DFT results

Formula & Space group & Case & Method & Remark & Result \\
\hline
Hf$_{3}$TiO$_{8}$ & I-42m, no. 121 & neutral O$_{\mathrm{i}}$, 24-atom host supercell, chemical potentials taken from the elemental phases & LDA & doubtful: it includes the strain energy of another functional's geometry & E$_{f}$ 0.89 eV \\
CoNiTe$_{2}$ & P-3m1, no. 164 & Sb$_{\mathrm{Te}}$, with 5.56% antimony & PBEsol & - & density of states within about 0.4 eV of the Fermi energy 0.804 states/eV per atom \\
WTiO$_{4}$ & Cmmm, no. 65 & (010) facet, 3.4 Å thick layer & PBEsol & - & mean distance to the closest neighbouring atom 1.926 angstrom; film thickness t from the outermost nuclear positions 2.582 angstrom; closest atom–atom distance 1.919 angstrom \\
Hf2NbTi2C5 & R3m & - & PET-OMAD-S (machine-learned potential) & - & bulk modulus B 250 GPa \\